First-principles data

formula	space group	case	theory	density of electronic states g(E) within roughly 0.4 eV on either side of the Fermi level [states/eV per atom]
Pt2CuAl	P4/mmm	cadmium on the copper site (Cd_Cu), 1/8 substitution	optB88-vdW	0.208
Ga4AlBN4Sb2	Cm	-	DFT (r2SCAN)	0.137
LaPdAl11	C2/m	nickel on the palladium site (Ni_Pd), 1/4 substitution	hybrid DFT (HSE06)	0.375
LaZnIn	P63mc	magnesium on the zinc site (Mg_Zn), 1/8 substitution	HSEsol	0.198